NiIr2Cu intermetallic (P4mm); r2SCAN meta-GGA; imaginary part of the interband dielectric function at 0.5 eV: 136; imaginary part of the interband dielectric function at 0.75 eV: 98; imaginary part of the interband dielectric function at 1 eV: 108; imaginary part of the interband dielectric function at 1.25 eV: 75; imaginary part of the interband dielectric function at 1.5 eV: 50; imaginary part of the interband dielectric function at 2 eV: 32
In3Sn (C2/m); r2SCAN meta-GGA; imaginary part of the interband dielectric function at 0.5 eV: 145; imaginary part of the interband dielectric function at 0.75 eV: 84; imaginary part of the interband dielectric function at 1 eV: 48; imaginary part of the interband dielectric function at 1.25 eV: 36; imaginary part of the interband dielectric function at 1.5 eV: 36; imaginary part of the interband dielectric function at 2 eV: 18
Ti2NbRu3 intermetallic (P4/mmm); r2SCAN meta-GGA; imaginary part of the interband dielectric function at 3 eV: 30; imaginary part of the interband dielectric function at 5 eV: 16
η-Ta2N3; r2SCAN meta-GGA; imaginary part of the interband dielectric function at 0.5 eV: 8.5; imaginary part of the interband dielectric function at 0.75 eV: 6.3; imaginary part of the interband dielectric function at 1 eV: 2.3; imaginary part of the interband dielectric function at 1.25 eV: 2.0; imaginary part of the interband dielectric function at 1.5 eV: 10; imaginary part of the interband dielectric function at 2 eV: 6.8
Ag4BrF3 (Cmmm); r2SCAN meta-GGA; imaginary part of the interband dielectric function at 0.5 eV: 0.22; imaginary part of the interband dielectric function at 0.75 eV: 0.17; imaginary part of the interband dielectric function at 1 eV: 0.14; imaginary part of the interband dielectric function at 1.25 eV: 0.13; imaginary part of the interband dielectric function at 1.5 eV: 0.13; imaginary part of the interband dielectric function at 2 eV: 0.29
strontium gold indium germanide Sr3AuIn3Ge2 (P-62m); r2SCAN meta-GGA; imaginary part of the interband dielectric function at 3 eV: 14; imaginary part of the interband dielectric function at 5 eV: 4.3
HoPdSn intermetallic (Pnma); r2SCAN meta-GGA; imaginary part of the interband dielectric function at 0.5 eV: 32; imaginary part of the interband dielectric function at 0.75 eV: 18; imaginary part of the interband dielectric function at 1 eV: 18; imaginary part of the interband dielectric function at 1.25 eV: 19; imaginary part of the interband dielectric function at 1.5 eV: 17; imaginary part of the interband dielectric function at 2 eV: 13
yttrium palladium silicide Y3Pd4Si4 (Immm); r2SCAN meta-GGA; imaginary part of the interband dielectric function at 0.5 eV: 89; imaginary part of the interband dielectric function at 0.75 eV: 54; imaginary part of the interband dielectric function at 1 eV: 30; imaginary part of the interband dielectric function at 1.25 eV: 17; imaginary part of the interband dielectric function at 1.5 eV: 12; imaginary part of the interband dielectric function at 2 eV: 8.5